r²SCAN+rVV10//rev-vdW-DF2 run on reaction Rh(CH2CHCH2)* + O* → Rh(CH2CHCH)* + OH* on the Rh(111) surface (remark: the same calculation in rev-vdW-DF2 missed its lab check; the slab's lower magnetic state isn't used) finished: activation barrier from the separately adsorbed reactants = 1.38 eV
optB88-vdW//rev-vdW-DF2 run on step from cyclo[CCCH2CHCCHCH2CH]* and O* (initial state) to cyclo[CCCH2CHCCCH2CH]* and OH* (final state) on the Ir(111) facet (remark: the same calculation in rev-vdW-DF2 missed its lab check; a much lower path may exist) finished: activation barrier from the separately adsorbed reactants = 1.51 eV
rev-vdW-DF2 run on the reaction Ru(dmbd)* + O* → Ru(CH3C(CH2)C(CH2)CH2)* + OH* on Ru(10-15), dmbd: 2,3-dimethylbutadiene (remark: this method missed its lab check) finished: activation barrier from the separately adsorbed reactants = 1.42 eV
rev-vdW-DF2 run on MoF6* + AlH3* → MoF5* + AlH3F* on Mo(110) (remark: this method missed its lab check; an adsorbed state has a lower form, perhaps behind a barrier; only an estimate, as no saddle converged; a reactant or product has no intact minimum; further bonds break past the saddle) finished: activation barrier from the separately adsorbed reactants = 1.44 eV